Simulation summary

DD-PBE0 on HSE06 geometries predicts that the C(O)-Ta(Hf) complex in ordered Hf0.5Zr0.5O2 in Pc (polar orthorhombic phase, Hf and Zr in alternate (001) planes, charge 0, spin 1/2, on the O site with 2 Hf and 1 Zr at a mean 2.11 Å, about C1 symmetry, nucleus: Ta with 1 C at 1.97 Å and 6 O at 2.04 to 2.26 Å, part of the defect, 1.97 Å from the atom with the most spin) (remark: transition-metal guests' couplings missed their lab check; this charge is never the stable one; the orbital term is left out, and may be large; the isotropic part lacks core polarization) has an axial ¹⁸¹Ta hyperfine coupling b (A∥ = a + 2b) of -11.2 MHz.